DFT results

crystal & symmetry & system & functional & remark & result \\
\hline
HfTiN2 & P4/mmm & +0.5% biaxial strain in the (100) plane & revPBE & - & calculated band gap 0.00 eV \\
Ga2 Pd1 Y1 & Cmmm & - & PBE & - & calculated band gap 0.00 eV \\
Hf1 Mo1 S6 Sn1 & - & sheet & PBE & - & ionization energy 5.82 eV \\
Bi2 Cd1 O6 & C2/m & - & WC & doubtful & density of states within about 0.2 eV of the Fermi level 0.070 states/eV per atom \\
Mo1 Nb2 Ru9 & P4/mmm & - & PBEsol & - & density of states within about 0.4 eV of the Fermi level 1.040 states/eV per atom \\
O6 Pb1 Si1 Ti2 & P4/mmm & - & HSE06 & - & calculated band gap 2.92 eV \\
Ga1 Na1 Se2 & - & sheet & PBEsol & doubtful & work function 5.42 eV \\
Al3 As2 Ga1 Sb2 & Cmm2 & +3.6% (001) biaxial strain, out-of-plane dimension fixed & PBE & doubtful & mean electron mass 0.04 m_e \\
In3P2Sb & I-4m2 & on the lattice of In3As2Sb & PBEsol & - & shear modulus (Hill average) 25.61 GPa; Young's modulus (Hill average) 63.33 GPa; elastic constant C11 78.40 GPa; elastic constant C12 14.43 GPa; elastic constant C13 27.90 GPa; elastic constant C33 63.51 GPa \\
N3 Nb2 Ta1 & P-6m2 & - & PBE & - & elastic constant C44 220.9 GPa \\
ordered AlP₀.₈As₀.₂ & I-4 & - & PET-OMat-S (machine-learned potential) & - & shear modulus (Hill average) 45.43 GPa; Young's modulus (Hill average) 114.5 GPa; elastic constant C11 131.3 GPa; elastic constant C12 49.10 GPa; elastic constant C13 58.74 GPa; elastic constant C33 121.4 GPa \\
Cu2 Ga1 O4 Sc1 & Imm2 & - & r2SCAN & doubtful & hole mass (harmonic mean over directions) 3.514 m_e \\
NaAs & P4/mmm & - & AM05 & doubtful & mean Fermi velocity 9.839 10⁵ m/s \\
Al1 O4 Sb1 & P3₂21 & - & SevenNet-l3i5+D3(BJ) (machine-learned potential) & - & energy of formation -1.90 eV/atom \\
Al3 As1 P2 & P3m1 & - & r2SCAN & without LO-TO splitting & top optical phonon 443 cm-1 \\
N2 Ti1 V1 W2 & C222₁ & - & PBEsol & doubtful: it includes the strain energy of another functional's geometry & energy relative to the Imm2 order -3.267 meV/atom \\
ordered ZrS₁.₄Se₀.₆ & P3m1 & - & r2SCAN+D3(BJ) & - & calculated smallest direct gap 0.911 eV \\
S5 Se1 W3 & - & sheet & PBE & doubtful & ionization energy 5.47 eV \\
C4 Cr5 V1 & P-3m1 & - & PET-OMat-S (machine-learned potential) & - & energy of formation -0.05 eV/atom \\
Ag2H2PCl & Amm2 & - & PBE+D3(BJ) & - & volume 15.1 Å³/atom \\
Ti2MnNb6O21 & Cm & - & PBE+U & - & energy of formation -2.99 eV/atom \\
K1 Na1 Nb1 O6 Ta1 & Pmmm & - & PBEsol & - & longest distance from Ta to its first shell of neighbours 1.986 Å \\
ordered PbSe₀.₈Te₀.₂ & C2/m & P = 0.5 GPa & HSE06 & - & calculated smallest direct gap 0.898 eV \\
hcp Sm & - & - & PET-OMat-S (machine-learned potential) & without LO-TO splitting & top optical phonon 60 cm-1 \\
Hg2 S1 Te2 Zn1 & P3m1 & - & Stillinger-Weber (force field) & - & volume 28.8 Å³/atom \\
NbVS2Se2 & - & sheet & PBEsol & - & mean distance to the nearest neighbour 2.417 Å; height between the outermost atoms 3.268 Å; lattice constant a 3.299 Å; lattice constant b 5.699 Å; mean distance from the Nb site to its 6 nearest neighbours 2.481 Å \\
In2 O5 Pb2 & Ima2 & - & PBEsol & - & mean electron mass 0.41 m_e \\
Hf1 O6 Sn2 Ti1 & Amm2 & - & PBEsol & - & calculated smallest direct gap 1.922 eV \\
Mg1 O2 Sn1 & P4mm & - & SCAN & - & calculated band gap 1.90 eV \\
CdZnS2 & P-4m2 & +2% uniaxial strain along [110] & GLLB-SC & - & mean electron mass 0.19 m_e \\
Al1 Lu4 Nb1 O10 & Cc & - & PBE & - & energy of formation -3.19 eV/atom \\
Mo1 S8 Sn1 Zr2 & P3m1 & - & PBE+D3(BJ) & - & density of states within about 0.4 eV of the Fermi level 0.249 states/eV per atom \\